Calculated properties

| formula | symmetry | method | result |
|---|---|---|---|
| monoclinic ZrTiCo2Sb2 | Pm | DFT-r2SCAN | hole mass (at 3° from a) 1.4 m_e; hole mass (along b) 1.5 m_e; hole mass (at 3° from the normal to the ab plane) 1.9 m_e |
| CsRb2NpBr6 | P21/c | r2SCAN+U | quadrupole coupling size (Rb) 8.27 MHz; highest NQR line (Rb) 4.36 MHz |
| orthorhombic RbYbHfF7 | Cmcm | DFT-r2SCAN | states at the Fermi level 0.096 per eV per atom |
| orthorhombic Y3IrAg2 | Cmmm | DFT-r2SCAN | permittivity at 633 nm (ε1) -3.4; permittivity at 633 nm (ε2) 10 |
| monoclinic Li5NiSi2O8 | C2 | r2SCAN+U shifted to the HSE06 gap | refractive index at 589 nm (at 36° from a) 1.76; refractive index at 589 nm (at 35° from c) 1.89; refractive index at 589 nm (along b) 1.94 |
| triclinic Cs2AgNp3S8 | P1 | r2SCAN+rVV10 | other spins edge below the valence band top 0.23 eV; other spins edge above the conduction band bottom 1.02 eV |
| tetragonal Ba3Sr | P4/mmm | DFT-r2SCAN | nearest neighbours (Ba–Sr) 4.33 Å; nearest neighbours (Ba–Ba) 4.44 Å |
| Ba2Pd3ZnSn4 | P-4m2 | DFT-r2SCAN | resistivity times mean free path along worst axis 32.1 ×10⁻¹⁶ Ω m² |
| orthorhombic CsEuMgS3 | Cmcm | r2SCAN+rVV10 | volume 29.1 Å³ per atom |
| tetragonal Fr3Cu2Br7 | I4/mmm | r2SCAN+rVV10 | states at the Fermi level 0.24 per eV per atom |
| orthorhombic Ca5Sn2As6 | Pbam | r2SCAN + spin-orbit coupling | valence spin splitting 0.00 meV; valence spin splitting coefficient α 0.00 eV Å; conduction spin splitting 0.00 meV; conduction spin splitting coefficient α 0.00 eV Å |
| TlH2I4 | P1 | r2SCAN+rVV10 | energy of formation -0.16 eV per atom |